Zn2GeSiN4 (Pc), -2.4% uniaxial strain along [001] | PBEsol | longest distance from Si to its first shell of neighbours 1.761 Å | mean transverse strain 0.614 %
ordered Zr$_{0.25}$Ti$_{0.75}$Si (#6), (001) plane strained biaxially by -2% | PBE | longest distance from Si to its first shell of neighbours 2.877 Å | strain normal to the (001) plane 1.838 %